Computed values

Task: estimate the hybrid DFT (HSE06) result for WNi2Co in #40 (remark: doubtful: the cells may be in different spin or electronic states, so their differences needn't come from the stated change).
Answer: DOS near E_F (about ±0.4 eV) 0.460 states/eV per atom

Task: estimate the hybrid DFT (HSE06) result for PbAlO3 in #221.
Answer: DOS near E_F (about ±0.4 eV) 0.262 states/eV per atom, G_VRH 88.18 GPa, polycrystalline Young's modulus (Hill) 229.2 GPa, elastic modulus C11 303.6 GPa, elastic modulus C12 133.9 GPa and elastic modulus C44 90.51 GPa

Task: estimate the revTPSS result for the point defect Nb_Ta in Ta2PdSe6 in #12 (1 in 6).
Answer: DOS near E_F (about ±0.4 eV) 0.198 states/eV per atom

Q: What does DFT (r2SCAN) give for the point defect Mn_Nb in Ti2NbRu6Al3 in #164 (1 in 4)?
A: The DOS near E_F (about ±0.4 eV) is 0.687 states/eV per atom, the spin polarization near E_F is -0.59 % and the largest local magnetic moment (spin contribution) is 3.131 μ_B.

Q: What does hybrid DFT (HSE06) give for a neutral Sn vacancy (4-fold site) in Sr2Cu4GaSn3 in P-4m2 (30-atom cell)?
A: The DOS near E_F (about ±0.4 eV) is 0.377 states/eV per atom.

Task: estimate the DFT-PBEsol result for the point defect Va_Ir (q = 0) in Zr2IrCo in #166 (32-atom cell).
Answer: DOS near E_F (about ±0.4 eV) 0.776 states/eV per atom, net magnetic moment of the simulation cell (spin only) 0.000 μ_B and largest local magnetic moment (spin contribution) 1.243 μ_B

Q: What does DFT (r2SCAN) give for the point defect Ge_Si in Mn3Co4Si in #139 (1 in 4)?
A: The DOS near E_F (about ±0.4 eV) is 0.577 states/eV per atom, the spin polarization near E_F is 64.08 %, the net magnetic moment of the simulation cell (spin only) is 52.01 μ_B and the largest local magnetic moment (spin contribution) is 3.228 μ_B.

Task: estimate the DFT-PBEsol result for Fe4CoPtNi2 in #25.
Answer: DOS near E_F (about ±0.4 eV) 1.043 states/eV per atom, spin polarization near E_F -21.97 % and largest local magnetic moment (spin contribution) 2.674 μ_B

Task: estimate the DFT-PBEsol result for Co5RuNi6Cu3 in P31m.
Answer: DOS near E_F (about ±0.4 eV) 1.145 states/eV per atom, spin polarization near E_F -27.49 %, largest local magnetic moment (spin contribution) 1.614 μ_B and ΔE_mix vs. P-3m1 Co2Ni2Cu and P-3m1 Ru2Ni2Cu 23.82 meV atom⁻¹

Task: estimate the OFR2 result for Ti8TaW27 in #156.
Answer: DOS near E_F (about ±0.4 eV) 0.751 states/eV per atom

Task: estimate the DFT (LDA) result for HfSnTaSe6 in #146.
Answer: DOS near E_F (about ±0.4 eV) 0.289 states/eV per atom

Task: estimate the r²SCAN-L result for LaIr2Zn2B in P4/mmm.
Answer: DOS near E_F (about ±0.4 eV) 0.301 states/eV per atom

Task: estimate the TPSS result for TaNbMo2P4 in P3m1.
Answer: DOS near E_F (about ±0.4 eV) 0.405 states/eV per atom

Task: estimate the BLYP result for LaYOs4 in #216.
Answer: DOS near E_F (about ±0.4 eV) 1.127 states/eV per atom

Q: What does rev-vdW-DF2 give for Sb substituting for Te (site 1 of 4) in PtSTe in Pm (1 in 8)?
A: The DOS near E_F (about ±0.4 eV) is 0.288 states/eV per atom.

Q: What does HISS give for a neutral Sn vacancy (site 3 of 3) in Sr2Pt3AgSn4 in P-4m2 (30-atom cell)?
A: The DOS near E_F (about ±0.4 eV) is 0.360 states/eV per atom.

Q: What does hybrid DFT (HSE06) give for MoPtNi2 in #62?
A: The DOS near E_F (about ±0.4 eV) is 0.514 states/eV per atom.

Task: estimate the DFT (LDA) result for the point defect N_i (q = 0) in InAl5N3P3 in #156 (48-atom cell).
Answer: DOS near E_F (about ±0.4 eV) 0.133 states/eV per atom

Q: What does DFT (r2SCAN) give for Ca3Ni4Sn4 in #217?
A: The DOS near E_F (about ±0.4 eV) is 0.587 states/eV per atom.

Task: estimate the optPBE-vdW result for the point defect W_Ga in Ti2GaC MAX phase in #194 (1 in 8).
Answer: DOS near E_F (about ±0.4 eV) 0.542 states/eV per atom

Q: What does DFT (LDA) give for Hf2Pd3Ag in #99?
A: The DOS near E_F (about ±0.4 eV) is 0.414 states/eV per atom.

Q: What does DFT-PBEsol give for the point defect Au_V in V2GaC in #194 (1 in 16)?
A: The DOS near E_F (about ±0.4 eV) is 0.596 states/eV per atom.

Q: What does DFT-PBEsol give for L12 TiCo3 in #221?
A: The DOS near E_F (about ±0.4 eV) is 1.377 states/eV per atom, the spin polarization near E_F is -10.70 % and the largest local magnetic moment (spin contribution) is 0.199 μ_B.

Task: estimate the hybrid DFT (HSE06) result for the point defect Cr_Pt (q = 0) (next to 4 Hf and 8 Pt) in HfCrPt6 in #123 (32-atom cell).
Answer: DOS near E_F (about ±0.4 eV) 0.468 states/eV per atom, spin polarization near E_F 27.88 %, net magnetic moment of the simulation cell (spin only) 17.45 μ_B and largest local magnetic moment (spin contribution) 3.636 μ_B

Q: What does HISS give for TiPt8 in #139?
A: The DOS near E_F (about ±0.4 eV) is 0.636 states/eV per atom.

Task: estimate the DFT (LDA) result for Ta3MoAsP3 in Amm2.
Answer: DOS near E_F (about ±0.4 eV) 0.328 states/eV per atom

Task: estimate the DFT-PBEsol result for the point defect Va_Zn (q = 0) (3-fold site) in MgScZn3 in #11 (40-atom cell).
Answer: DOS near E_F (about ±0.4 eV) 0.552 states/eV per atom

Task: estimate the DFT-PBEsol result for a neutral Rh vacancy in RhPd3Ge4 in Pm (32-atom cell).
Answer: DOS near E_F (about ±0.4 eV) 0.284 states/eV per atom

Q: What does hybrid DFT (HSE06) give for the point defect Ni_Rh (next to 4 Rh, 8 Ti and 2 V) in Ti6VRh5 in #12 (1 in 15) (remark: doubtful: the cell isn't fully relaxed)?
A: The DOS near E_F (about ±0.4 eV) is 0.501 states/eV per atom.

Q: What does DFT-PBEsol give for the point defect Li_Nb in Heusler NbRu2Al (25% Li)?
A: The DOS near E_F (about ±0.4 eV) is 0.627 states/eV per atom.

Q: What does DFT (LDA) give for the point defect Va_Ti (q = 0) in Ti6Sn2O in #164 (27-atom cell)?
A: The DOS near E_F (about ±0.4 eV) is 1.064 states/eV per atom.

Q: What does DFT-PBEsol give for Al substituting for Co in IrCo2Ni in P4/mmm (1 in 16)?
A: The DOS near E_F (about ±0.4 eV) is 1.290 states/eV per atom, the spin polarization near E_F is -18.84 %, the net magnetic moment of the simulation cell (spin only) is 31.7 μ_B and the largest local magnetic moment (spin contribution) is 1.659 μ_B.